{"formula": "HfPd8", "sg": "I4/mmm", "xc": "LDA", "density of states within about 0.2 eV of the Fermi level [states/eV per atom]": 0.969}
{"formula": "Fe3Pd5", "sg": "P4/mmm", "case": "-1.6% uniaxial strain along [100]", "xc": "r²SCAN", "density of states within about 0.2 eV of the Fermi level [states/eV per atom]": 0.570, "spin polarisation near the Fermi level [%]": -55.13, "largest spin moment on one atom [μB]": 3.242}
{"formula": "FePdSb", "sg": "P4/nmm", "xc": "r²SCAN", "density of states within about 0.2 eV of the Fermi level [states/eV per atom]": 0.654, "largest spin moment on one atom [μB]": 2.969}
{"formula": "Lu2WMo", "sg": "P4mm", "case": "-3% biaxial strain in the (100) plane, other dimensions held", "xc": "GGA-PBEsol", "density of states within about 0.2 eV of the Fermi level [states/eV per atom]": 0.814, "mean Fermi velocity [10⁵ m/s]": 3.547, "energy relative to the unstrained cell [meV/atom]": 29.31, "mean in-plane stress, positive in tension [GPa]": -7.803}
{"formula": "CdPbP2", "sg": "P-4m2", "xc": "BLYP", "density of states within about 0.2 eV of the Fermi level [states/eV per atom]": 0.148}
{"formula": "SrRhIrGe2", "sg": "I-4m2", "case": "under biaxial strain of +1% in the (110) plane", "xc": "r²SCAN", "density of states within about 0.2 eV of the Fermi level [states/eV per atom]": 0.245, "energy relative to the unstrained cell [meV/atom]": 2.147, "mean in-plane stress, positive in tension [GPa]": 1.929}
{"formula": "CeLaCd3Pb3", "sg": "P-4m2", "case": "+1.2% biaxial strain in the (100) plane", "xc": "GGA-PBEsol", "density of states within about 0.2 eV of the Fermi level [states/eV per atom]": 1.336, "energy relative to the unstrained cell [meV/atom]": 1.998, "mean in-plane stress, positive in tension [GPa]": 1.009}
{"formula": "Sn4C2AsSe", "sg": "P-6m2", "xc": "GGA-PBEsol", "density of states within about 0.2 eV of the Fermi level [states/eV per atom]": 0.270}